First-principles data

A substitutional tungsten impurity at the titanium site (W_Ti) (next to 2 Au, 6 Ga and 4 Ti) in intermetallic Ti6AuGa5 [Immm, no. 71] (1/18 substitution) was studied in BEEF-vdW (remark: doubtful: it includes the strain energy of another functional's geometry), where its substitutional energy equals 1.16 eV.
Within rVV10, a substitutional iridium impurity at the cobalt site (Ir_Co) (11-fold site) in CaCo6As4 (calcium cobalt arsenide) [P-6m2, no. 187] (1/18 substitution) (remark: doubtful: it includes the strain energy of another functional's geometry) is found to have a substitutional energy of 0.09 eV.
Within BEEF-vdW, a substitutional gallium impurity at the germanium site (Ga_Ge) in Y2Rh3Ge (yttrium rhodium germanide) [R-3m, no. 166] (1/4 substitution) (remark: doubtful: it includes the strain energy of another functional's geometry) is found to have a substitutional energy of 0.13 eV.
Within SevenNet-l3i5 (machine-learned potential), a substitutional ruthenium impurity at the iridium site (Ru_Ir) in intermetallic TiIr2Al8 [Immm, no. 71] (1/6 substitution) is found to have a substitutional energy of 0.72 eV.
Na substituting for Mg in Mg2RuH4 [Cmcm] (1 in 16) was studied in PET-MAD-S 1.6 (machine-learned potential), where its substitutional energy equals 0.90 eV.
Within PBEsol+D3(BJ), a substitutional tin impurity at the gallium site (Sn_Ga) (site 2 of 6) in Ga3P2As [P3m1, no. 156] (1/24 substitution) (remark: doubtful: it includes the strain energy of another functional's geometry) is found to have a substitutional energy of 1.44 eV.
Sb substituting for Ir in Ba2Ir3O9 [I23] (1 in 6) was studied in vdW-DF (remark: doubtful: it includes the strain energy of another functional's geometry), where its substitutional energy equals -0.94 eV.
Within r2SCAN meta-GGA, a substitutional germanium impurity at the aluminum site (Ge_Al) (5-fold site) in intermetallic BaZnAl3 [I4mm, no. 107] (1/15 substitution) is found to have a substitutional energy of -0.54 eV.
A substitutional antimony impurity at the tungsten site (Sb_W) in WGe2 (tungsten germanide) [I4/mmm, no. 139] (1/9 substitution) was studied in r2SCAN+SOC, where its substitutional energy equals 4.19 eV.
Within HSE06 hybrid DFT, a substitutional tin impurity at the aluminum site (Sn_Al) in Fe4AlSi3 (iron aluminum silicide) [P4/mmm, no. 123] (1/4 substitution) (remark: doubtful: it includes the strain energy of another functional's geometry) is found to have a substitutional energy of 3.08 eV.
Within optB88-vdW, a substitutional calcium impurity at the potassium site (Ca_K) in KAg2AlF6 (potassium silver aluminum fluoride) [R-3, no. 148] (1/4 substitution) (remark: doubtful: it includes the strain energy of another functional's geometry) is found to have a substitutional energy of -2.05 eV.
Within r2SCAN+D3(BJ)-ATM, a substitutional bromine impurity at the sulfur site (Br_S) (site 6 of 7) in MgZn7S7Se [P3m1, no. 156] (1/21 substitution) is found to have a substitutional energy of 2.40 eV.
Within r2SCAN meta-GGA, a substitutional zirconium impurity at the mercury site (Zr_Hg) in zinc-blende HgSe (1/16 substitution) (remark: doubtful) is found to have a substitutional energy of -1.56 eV.
A substitutional silver impurity at the palladium site (Ag_Pd) in intermetallic Be12Pd [I4/mmm, no. 139] (1/4 substitution) was studied in DFT (PBEsol), where its substitutional energy equals 2.21 eV.
Within DFT (PBEsol), a substitutional magnesium impurity at the sodium site (Mg_Na) (site 1 of 2) in Na2TlSbI6 [R3, no. 146] (1/8 substitution) is found to have a substitutional energy of 1.12 eV.
Within vdW-DF2, a substitutional cadmium impurity at the aluminum site (Cd_Al) in intermetallic PtNi3Al4 [I4/mmm, no. 139] (1/16 substitution) (remark: doubtful: it includes the strain energy of another functional's geometry) is found to have a substitutional energy of 1.89 eV.
A substitutional tungsten impurity at the tantalum site (W_Ta) (next to 6 N) in Ta2Nb4CN5 [Pmm2, no. 25] (1/8 substitution) was studied in PET-OMAD-S (machine-learned potential), where its substitutional energy equals 1.63 eV.
Within DFT-LDA, a substitutional arsenic impurity at the sulfur site (As_S) in ordered InSe0.75S0.25 [P6_3mc, no. 186] (1/6 substitution) (remark: doubtful: it includes the strain energy of another functional's geometry) is found to have a substitutional energy of 1.70 eV.
Zn substituting for Li in LiBaSb [P63/mmc] (1 in 8) was studied in HSE06 hybrid DFT (remark: doubtful: it includes the strain energy of another functional's geometry), where its substitutional energy equals 1.33 eV.
A substitutional iron impurity at the cobalt site (Fe_Co) in intermetallic TaRuCoAl [F-43m, no. 216] (1/8 substitution) was studied in DFT (PBEsol), where its substitutional energy equals -0.19 eV.
A substitutional selenium impurity at the silver site (Se_Ag) in AgNCO [P2_1/m, no. 11] (1/8 substitution) was studied in r2SCAN+rVV10, where its substitutional energy equals 1.76 eV.
A substitutional aluminum impurity at the boron site (Al_B) (3-fold site) in YNiB4 (yttrium nickel boride) [I4/mmm, no. 139] (1/16 substitution) was studied in HSE06 hybrid DFT (remark: doubtful: it includes the strain energy of another functional's geometry), where its substitutional energy equals 2.59 eV.
Pd substituting for Ni in MoNiAl10 [R-3] (1 in 4) was studied in r2SCAN+rVV10, where its substitutional energy equals -0.66 eV.
Bi substituting for Sn (site 2 of 4) in Au6CuInSn8 [P-3m1] (1 in 24) was studied in HSE06 hybrid DFT, where its substitutional energy equals 0.30 eV.
Within DFT (PBEsol), Cl substituting for Se (site 1 of 2) in Sc5SbSe4 [C2/m] (1 in 12) is found to have a substitutional energy of 0.80 eV.
Within HSE06 hybrid DFT, W substituting for Al (4-fold site) in rhombohedral Al4C3 [R-3m] (1 in 28) (remark: doubtful: it includes the strain energy of another functional's geometry) is found to have a substitutional energy of 4.31 eV.
A substitutional arsenic impurity at the nitrogen site (As_N) (6-fold site) in LaTaN2O [Fmm2, no. 42] (1/16 substitution) was studied in r2SCAN+SOC (remark: doubtful: it includes the strain energy of another functional's geometry), where its substitutional energy equals 3.81 eV.
A substitutional selenium impurity at the nitrogen site (Se_N) in CN [Pnnm, no. 58] (1/32 substitution) was studied in optB88-vdW (remark: doubtful: it includes the strain energy of another functional's geometry), where its substitutional energy equals 9.02 eV.
Within r2SCAN meta-GGA, a substitutional carbon impurity at the nitrogen site (C_N) (site 2 of 2) in TaCrN (tantalum chromium nitride) [P31m, no. 157] (1/9 substitution) is found to have a substitutional energy of 0.87 eV.
Within r2SCAN meta-GGA, Co substituting for Mo in gamma-MoC [P-6m2] (1 in 18) is found to have a substitutional energy of 2.77 eV.
Within r2SCAN meta-GGA, a substitutional tin impurity at the aluminum site (Sn_Al) in Ti3AlC (titanium aluminum carbide) [R-3m, no. 166] (1/7 substitution) is found to have a substitutional energy of -0.01 eV.
Within PET-OMat-S+D3(BJ) (machine-learned potential), a substitutional gallium impurity at the zinc site (Ga_Zn) in BaZnP2O7 [P-1, no. 2] (1/4 substitution) is found to have a substitutional energy of 0.28 eV.